Compound & Space group & Case & Method & Remark & Result \\
\hline
Ta4N3 & I4/mmm & interstitial Pd, vacancy-ordered rock-salt structure & r2SCAN meta-GGA & - & q$_{Bader}$(Pd) -1.28 e; atomic magnetic moment of palladium 0 Bohr magnetons; relaxation volume ΔV$_{rel}$ 16.2 Å^3; d$_{min}$(Pd-Ta) 2.39 Å; d$_{min}$(Pd-N) 3.07 Å \\
pristine palladium (111) substrate & - & surface Pd atom (bonded to 9 Pd, and to Al of the adsorbate; level with the adsorbate-free surface's top heavy atom; one of 2 alike) beside the adsorbed product of the step AlMe3 → AlMe2* + Me*, 0.95 nm⁻² coverage & r²SCAN on r²SCAN+rVV10 geometries & the product may have lower forms & Pd Bader charge (ground state) -0.41 e; net Bader charge of the core-ionized palladium atom, core-hole charge included -0.14 e; range (max − min) of Pd 3d5/2 shifts over like atoms in the initial-state approximation 0.06 eV \\
interstitially incorporated Pd in amorphous Ru$_{37}$Ta$_{37}$N$_{26}$ & - & relaxation started from the biggest holes in the network, averaged over sites & r2SCAN meta-GGA & a learned potential made the glass & Pd Bader charge in the transition state for the lowest-barrier migration hop -0.48 e; Bader volume of Pd at the saddle point of the lowest-barrier hop 17.4 Å^3; magnetic moment of Pd at the easiest hop's saddle 0 Bohr magnetons; shortest interatomic distance to Pd at the saddle point of the minimum-barrier jump 2.19 Å \\
palladium interstitial in hydrogenated silicon nitride glass (SiN:H), 20 at.% hydrogen & - & defect charge 0, energetically preferred site of each cell, arithmetic mean over cells & r2SCAN meta-GGA & the glass is a bond-switching model; the guest binds to a flaw of the glass in some cells & net atomic charge of Pd from Bader analysis -0.25 e; N↑ − N↓ 0.0 Bohr magnetons \\
nickel disilicide (NiSi$_{2}$) & #225 & palladium diffusion via vacancies, substitutional on the Si site, paired with V_Si & r2SCAN meta-GGA & - & Bader charge on Pd in the most stable configuration -0.50 e; m_Pd, lowest-energy state 0 Bohr magnetons; relaxation volume in the lowest-energy state -10.3 Å^3; d$_{min}$(Pd-Ni) in the lowest-energy configuration 2.55 Å; d$_{min}$(Pd-Si) in the lowest-energy configuration 2.57 Å \\